Calculated properties

We ran r²SCAN+rVV10 on monoclinic lithium americium bromide Li3AmBr6 (#5) and found that its nearest-neighbour bond length d(Li–Br) is 2.70 Å and its nearest-neighbour bond length d(Am–Br) is 2.86 Å. We ran r²SCAN+U+rVV10 on trigonal cesium nickel ruthenium bromide CsNiRuBr6 (#149) and found that its nearest-neighbour bond length d(Ru–Br) is 2.51 Å, its nearest-neighbour bond length d(Ni–Br) is 2.55 Å and its nearest-neighbour bond length d(Cs–Br) is 3.55 Å. We ran r2SCAN meta-GGA on monoclinic La2ZnSn2 intermetallic (#12) and found that its nearest-neighbour bond length d(Zn–Sn) is 2.75 Å and its nearest-neighbour bond length d(La–Zn) is 3.07 Å. We ran r²SCAN+rVV10 on monoclinic PbInS2Br (#11) and found that its nearest-neighbour bond length d(In–S) is 2.45 Å, its nearest-neighbour bond length d(In–Br) is 2.56 Å and its nearest-neighbour bond length d(Pb–S) is 2.77 Å. When orthorhombic Y6Ir5Zn intermetallic (#71) is calculated with r2SCAN meta-GGA, the nearest-neighbour bond length d(Y–Ir) is 2.95 Å and the nearest-neighbour bond length d(Y–Zn) is 2.99 Å. We ran r2SCAN meta-GGA on LaScHfPt2 (I-4m2) and found that its Pt–Pt nearest-neighbor distance is 2.67 Å, its nearest-neighbour bond length d(Hf–Pt) is 2.69 Å, its nearest-neighbour bond length d(Sc–Pt) is 2.69 Å and its nearest-neighbour bond length d(La–Pt) is 3.49 Å. We ran r²SCAN+U+rVV10 on monoclinic indium chromium fluoride In2CrF5 (#12) and found that its nearest-neighbour bond length d(Cr–F) is 1.90 Å and its nearest-neighbour bond length d(In–F) is 2.53 Å. When trigonal indium aluminum iridium oxide InAlIrO6 (#163) is calculated with r2SCAN meta-GGA, the nearest-neighbour bond length d(Al–O) is 1.89 Å, the nearest-neighbour bond length d(Ir–O) is 1.92 Å and the nearest-neighbour bond length d(In–O) is 2.18 Å. When hexagonal AcIrZn intermetallic (#194) is calculated with r2SCAN meta-GGA, the nearest-neighbour bond length d(Ir–Zn) is 2.54 Å and the nearest-neighbour bond length d(Ac–Ir) is 3.30 Å. When simple cubic elemental tin is calculated with r2SCAN meta-GGA, the Sn–Sn nearest-neighbor distance is 3.06 Å. We ran r2SCAN meta-GGA on BaIr2GaSn (P4/nmm) and found that its nearest-neighbour bond length d(Ir–Ga) is 2.56 Å, its nearest-neighbour bond length d(Ir–Sn) is 2.65 Å and its nearest-neighbour bond length d(Ba–Ga) is 3.46 Å. When orthorhombic silver nickel fluoride AgNiF3 (#62) is calculated with r²SCAN+U, the nearest-neighbour bond length d(Ni–F) is 2.01 Å and the nearest-neighbour bond length d(Ag–F) is 2.41 Å. When Sr2CaMg (I4/mmm) is calculated with r2SCAN meta-GGA, the nearest-neighbour bond length d(Ca–Mg) is 3.53 Å, the nearest-neighbour bond length d(Sr–Mg) is 3.56 Å and the Sr–Sr nearest-neighbor distance is 4.14 Å. When cubic Fe2CrAl intermetallic (#225) is calculated with r2SCAN meta-GGA, the nearest-neighbour bond length d(Fe–Al) is 2.50 Å and the nearest-neighbour bond length d(Fe–Cr) is 2.50 Å. We ran r2SCAN meta-GGA on tetragonal SrIn2Ga2 intermetallic (#139) and found that its Ga–Ga nearest-neighbor distance is 2.48 Å, its nearest-neighbour bond length d(In–Ga) is 2.82 Å and its nearest-neighbour bond length d(Sr–Ga) is 3.54 Å. When monoclinic Ta4V2Si3C3 (#15) is calculated with r2SCAN meta-GGA, the nearest-neighbour bond length d(V–C) is 2.07 Å, the nearest-neighbour bond length d(Ta–C) is 2.17 Å and the nearest-neighbour bond length d(V–Si) is 2.54 Å. When monoclinic calcium gallium iodide CaGaI3 (#12) is calculated with r²SCAN+rVV10, the nearest-neighbour bond length d(Ca–I) is 3.11 Å and the nearest-neighbour bond length d(Ga–I) is 3.21 Å. We ran r²SCAN+U on triclinic RbMnAs2O7 (#2) and found that its nearest-neighbour bond length d(As–O) is 1.64 Å, its nearest-neighbour bond length d(Mn–O) is 1.92 Å and its nearest-neighbour bond length d(Rb–O) is 2.87 Å. When orthorhombic Ca3Pd2Sn7 intermetallic (#65) is calculated with r2SCAN meta-GGA, the nearest-neighbour bond length d(Pd–Sn) is 2.58 Å and the nearest-neighbour bond length d(Ca–Sn) is 3.27 Å. When cubic Laves phase PrOs2 is calculated with r2SCAN meta-GGA, the Os–Os nearest-neighbor distance is 2.72 Å and the nearest-neighbour bond length d(Pr–Os) is 3.19 Å. We ran r2SCAN meta-GGA on tetragonal Y2PdAu intermetallic (#123) and found that its nearest-neighbour bond length d(Y–Au) is 3.07 Å and its nearest-neighbour bond length d(Y–Pd) is 3.07 Å. We ran r2SCAN meta-GGA on triclinic Ti4Nb2Mo intermetallic (#2) and found that its nearest-neighbour bond length d(Ti–Mo) is 2.62 Å and its Nb–Nb nearest-neighbor distance is 2.72 Å. When hexagonal zirconium aluminum carbide Zr5Al3C (#193) is calculated with r2SCAN meta-GGA, the nearest-neighbour bond length d(Zr–C) is 2.33 Å, the Zr–Zr nearest-neighbor distance is 2.82 Å and the nearest-neighbour bond length d(Zr–Al) is 2.89 Å. We ran r2SCAN meta-GGA on rhombohedral BaAgAuZn intermetallic (#160) and found that its nearest-neighbour bond length d(Au–Zn) is 2.70 Å, its nearest-neighbour bond length d(Ag–Zn) is 2.73 Å and its nearest-neighbour bond length d(Ba–Ag) is 3.33 Å. When tetragonal SrZn2GeSi (#107) is calculated with r2SCAN meta-GGA, the nearest-neighbour bond length d(Ge–Si) is 2.46 Å, the nearest-neighbour bond length d(Zn–Si) is 2.54 Å and the nearest-neighbour bond length d(Sr–Ge) is 3.31 Å. We ran r²SCAN+U on cubic rubidium cerium chloride Rb6CeCl8 (#225) and found that its nearest-neighbour bond length d(Ce–Cl) is 2.90 Å and its nearest-neighbour bond length d(Rb–Cl) is 3.33 Å. When ScAuGe (F-43m) is calculated with r2SCAN meta-GGA, the nearest-neighbour bond length d(Au–Ge) is 2.70 Å and the nearest-neighbour bond length d(Sc–Au) is 2.70 Å. When orthorhombic barium strontium manganese sulfide BaSrMnS3 (#62) is calculated with r²SCAN+rVV10, the nearest-neighbour bond length d(Mn–S) is 2.37 Å, the nearest-neighbour bond length d(Sr–S) is 3.06 Å and the nearest-neighbour bond length d(Ba–S) is 3.10 Å. We ran r²SCAN+U on K4CuV5O15Cl (P4) and found that its nearest-neighbour bond length d(V–O) is 1.58 Å, its nearest-neighbour bond length d(Cu–O) is 1.95 Å, its nearest-neighbour bond length d(Cu–Cl) is 2.52 Å and its nearest-neighbour bond length d(K–O) is 2.82 Å. We ran r2SCAN meta-GGA on hexagonal scandium cobalt phosphide ScCoP (#189) and found that its nearest-neighbour bond length d(Co–P) is 2.37 Å and its nearest-neighbour bond length d(Sc–P) is 2.59 Å. We ran r2SCAN meta-GGA on monoclinic strontium platinum tin antimonide SrPt2SnSb (#11) and found that its nearest-neighbour bond length d(Pt–Sb) is 2.65 Å, its nearest-neighbour bond length d(Pt–Sn) is 2.69 Å and its nearest-neighbour bond length d(Sr–Pt) is 3.23 Å. We ran r2SCAN meta-GGA on monoclinic LaCo2Zn2 intermetallic (#12) and found that its Co–Co nearest-neighbor distance is 2.26 Å, its nearest-neighbour bond length d(Co–Zn) is 2.46 Å and its nearest-neighbour bond length d(La–Co) is 2.80 Å.